Within r2SCAN+rVV10, a-Al2O3/a-SiO2 interface with a nearby oxygen vacancy (5.2 Å into the amorphous Al2O3 from interface 1, total charge 0, reaction: among the atoms of the O vacancy + H2, a step that breaks Al-O, Al-H, Al-H, Al-O, Al-H and Al-O and forms Al-O, Al-O, Al-O and Al-H) (remark: one path at one site in one model; the products have a lower arrangement; the end differs between HSE06 and r2SCAN; not checked against measurements) is found to have an energy of the reaction-path end point relative to the neutral site and H2 at infinite separation of -0.89 eV.